First-principles data

- cubic elemental silicon in Fd-3m, Fe dopant at an Si lattice site, 1/2⟨110⟩{001} Lomer edge dislocation,, Burgers vector 1/2⟨110⟩, line along ⟨110⟩, glide plane (001), core structure: 5/7 ring, one defect per 15.4 Å of line: r2SCAN (remark: this method missed its lab check; the crystal between the cell's cores is strongly sheared) defect–dislocation interaction energy, attraction counted as positive, Fermi energy 0.21 eV above the valence band edge 0.92 eV, defect–dislocation interaction energy, attraction counted as positive, Fermi energy 0.54 eV above the valence band edge 0.86 eV